Simulation summary

crystal	space group	case	theory	result
Al1 Li1 P2 S6	-	Pb-for-P substitution in a sheet, 1 in 8	MS0	valence band maximum below the vacuum level 6.60 eV
iron niobium oxide Fe2Nb2O7	C2/m	(010) slab, 8.1 Å film	r2SCAN	average nearest-neighbor distance 1.885 Å; z_max − z_min of the slab's atomic positions 7.045 Å; shortest interatomic contact 1.815 Å